ilmenite-type magnesium metagermanate was studied in PBEsol, where its formation energy per atom equals -2.27 eV atom⁻¹. Experimentally, MgGeO3 (phase not stated) has a formation enthalpy of -1208.3 kJ/mol, or -2.5046 eV/atom (298 K).
ordered AlAs0.5P0.5 (space group No. 166) was studied in PBE, where its formation energy per atom equals -0.27 eV atom⁻¹.
Within PBEsol, C1 N2 Nb2 W1 (space group No. 187) is found to have a formation energy per atom of -0.75 eV atom⁻¹.
Within WC, C1 N2 Nb1 Ta2 (space group No. 187) is found to have a formation energy per atom of -1.00 eV atom⁻¹.
Cl7 F1 Sr4 (space group No. 215) was studied in PBEsol, where its formation energy per atom equals -2.67 eV atom⁻¹.
Ag2 Co1 Cu1 (space group No. 225) was studied in PET-OMat-S (machine-learned potential), where its formation energy per atom equals 0.36 eV atom⁻¹.
L12 AuPd3 (space group No. 221) was studied in PBE, where its formation energy per atom equals -0.05 eV atom⁻¹.
thallium indium disulfide-III (space group No. 194) was studied in LDA (remark: doubtful: it includes the strain energy of another functional's geometry), where its formation energy per atom equals -0.61 eV atom⁻¹.
Mg1 Pb2 S2 Se1 (space group No. 164) was studied in SCAN (remark: doubtful: it includes the strain energy of another functional's geometry), where its formation energy per atom equals -0.88 eV atom⁻¹.
InOF (space group R-3m) was studied in PBE, where its formation energy per atom equals -1.90 eV atom⁻¹.
MgO (space group Fm-3m) was studied in r2SCAN+D3(BJ), where its formation energy per atom equals -3.11 eV atom⁻¹. Experiment gives MgO (Fm-3m) a formation enthalpy of -601.7 kJ/mol (NaCl type, 298 K).
C1 N2 Nb3 (space group No. 139) was studied in PET-OMat-S (machine-learned potential), where its formation energy per atom equals -0.83 eV atom⁻¹.
Mo2 N1 P1 (space group No. 187) was studied in PBE, where its formation energy per atom equals -0.39 eV atom⁻¹.
InBP2 (space group P-4m2) was studied in r2SCAN, where its formation energy per atom equals -0.03 eV atom⁻¹.
Within LDA, ordered Cd0.25Zn0.75S (space group No. 8) is found to have a formation energy per atom of -0.83 eV atom⁻¹.
Within PBEsol, Pb3CdS4 (space group R-3m) is found to have a formation energy per atom of -0.54 eV atom⁻¹.
Within PBE, Cd4Se3S (space group P-43m) is found to have a formation energy per atom of -0.62 eV atom⁻¹.
Within PBEsol, Rh2 Si2 Y1 (space group No. 139) is found to have a formation energy per atom of -1.18 eV atom⁻¹.
Within LDA, Ba2 Cu1 I1 O2 (space group No. 166) (remark: doubtful: it includes the strain energy of another functional's geometry) is found to have a formation energy per atom of -2.17 eV atom⁻¹.
Ca1 Cu1 P1 (space group No. 194) was studied in PBEsol, where its formation energy per atom equals -0.90 eV atom⁻¹.
Within LDA, Ta2VN3 (space group P-6m2) is found to have a formation energy per atom of -1.59 eV atom⁻¹.
CoTiAl3 (space group P3m1) was studied in revPBE (remark: doubtful: it includes the strain energy of another functional's geometry), where its formation energy per atom equals -0.26 eV atom⁻¹.
Within r2SCAN, Nb2AlC MAX phase is found to have a formation energy per atom of -0.63 eV atom⁻¹.
Within optB88-vdW, A15 V3Si (space group Pm-3n) (remark: doubtful: it includes the strain energy of another functional's geometry) is found to have a formation energy per atom of -0.39 eV atom⁻¹. In the lab, it shows a formation enthalpy of -150.7 kJ/mol (cubic).
Mo1 N1 Ti1 (space group No. 109) was studied in optB88-vdW, where its formation energy per atom equals -0.96 eV atom⁻¹.
Within PBEsol, Pb3 Se2 Te1 (space group No. 164) is found to have a formation energy per atom of -0.48 eV atom⁻¹.
Mg2 Tl1 Y3 (space group No. 164) was studied in PET-OMAD-S (machine-learned potential), where its formation energy per atom equals -0.25 eV atom⁻¹.
Within MACE-MPA-0 (machine-learned potential), 3R-CaSi2 (space group R-3m) is found to have a formation energy per atom of -0.41 eV atom⁻¹. As measured, CaSi2 (C12, R-3m) has a formation enthalpy of -151 kJ/mol (298 K).
Within PET-OMat-S (machine-learned potential), B2 Ga1 N2 P1 (space group No. 156) is found to have a formation energy per atom of -0.38 eV atom⁻¹.
Within r2SCAN, Al1 Ga1 N1 P1 (space group No. 25) is found to have a formation energy per atom of -0.60 eV atom⁻¹.
BeO (space group F-43m) was studied in PBEsol, where its formation energy per atom equals -2.83 eV atom⁻¹. Experimentally, BeO (wurtzite, P63mc) has a formation enthalpy of -609.6 kJ/mol, or -3.159 eV/atom (298 K).
Within PET-OMat-S (machine-learned potential), TaAl (space group P4/mmm) is found to have a formation energy per atom of -0.23 eV atom⁻¹. In the lab, TaAl (phase not stated) shows a formation enthalpy of -19.2 kcal/mol (298 K).